At the GGA-PBEsol level, a Cr atom occupying a Mg lattice site in cubic MgO in No. 225 (neutral, 4 unpaired electrons) shows a Cr–O distance to the 4 nearest O neighbors of 2.09 Å and a distance from Cr to each of its 5th through 6th closest O neighbors of 2.23 Å.